First-principles data

[HSE06] Al5 Co2 Ir4 Ni2 Sc3 (space group Pm) (remark: doubtful: it includes the strain energy of another functional's geometry): formation enthalpy = -1.0 eV/atom
[PBEsol] (100) As1 Ga1 In4 P4 surface (space group I-4m2), slab thickness = 6.2 Å: ionization energy = 5.0 eV